{"compound": "Ag2AuZn", "space_group": "P4/mmm, No. 123", "method": "r2SCAN", "ρλ product along the least favorable axis [×10⁻¹⁶ Ω m²]": 9.54}
{"compound": "LuTc4Ge2", "space_group": "Cmmm, No. 65", "method": "r2SCAN", "ρλ product along the least favorable axis [×10⁻¹⁶ Ω m²]": 33.7}
{"compound": "Pt6SnTe2", "space_group": "I4mm", "method": "r2SCAN", "ρλ product along the least favorable axis [×10⁻¹⁶ Ω m²]": 132}
{"compound": "Ca4Cu2Zn3", "space_group": "C2/m, No. 12", "method": "r2SCAN", "ρλ product along the least favorable axis [×10⁻¹⁶ Ω m²]": 27.2}
{"compound": "NbRu6In5", "space_group": "Cmmm, No. 65", "method": "r2SCAN", "ρλ product along the least favorable axis [×10⁻¹⁶ Ω m²]": 15.6}
{"compound": "CeTh3Bi4", "space_group": "Cmmm, No. 65", "method": "r2SCAN+rVV10", "ρλ product along the least favorable axis [×10⁻¹⁶ Ω m²]": 20.0, "current spin polarisation P [%]": -7}
{"compound": "Mg4RhIn3", "space_group": "P4/mmm", "method": "r2SCAN", "ρλ product along the least favorable axis [×10⁻¹⁶ Ω m²]": 11.4}
{"compound": "LaGeBi", "space_group": "Cmcm, No. 63", "method": "r2SCAN+rVV10", "ρλ product along the least favorable axis [×10⁻¹⁶ Ω m²]": 86.7}
{"compound": "V5Mn6Al", "space_group": "Immm, No. 71", "method": "r2SCAN", "ρλ product along the least favorable axis [×10⁻¹⁶ Ω m²]": 21.1, "current spin polarisation P [%]": 89}
{"compound": "Sr2PtAg", "space_group": "P4/mmm, No. 123", "method": "r2SCAN", "ρλ product along the least favorable axis [×10⁻¹⁶ Ω m²]": 16.0}
{"compound": "HfZr2In3", "space_group": "Cmmm", "method": "r2SCAN", "ρλ product along the least favorable axis [×10⁻¹⁶ Ω m²]": 16.3}
{"compound": "CaGe", "space_group": "Cmcm, No. 63", "method": "r2SCAN", "ρλ product along the least favorable axis [×10⁻¹⁶ Ω m²]": 52.7}
{"compound": "BaMgSi2", "space_group": "Pnma, No. 62", "method": "r2SCAN", "ρλ product along the least favorable axis [×10⁻¹⁶ Ω m²]": 183}
{"compound": "K2NiCrSe4", "space_group": "Fddd", "method": "r2SCAN+rVV10", "ρλ product along the least favorable axis [×10⁻¹⁶ Ω m²]": 507, "current spin polarisation P [%]": 100}
{"compound": "ZrPd2Ag", "space_group": "Pmmn, No. 59", "method": "r2SCAN", "ρλ product along the least favorable axis [×10⁻¹⁶ Ω m²]": 23.2}
{"compound": "AgCo(SO4)2", "space_group": "C2/m, No. 12", "method": "r2SCAN+U", "ρλ product along the least favorable axis [×10⁻¹⁶ Ω m²]": 727}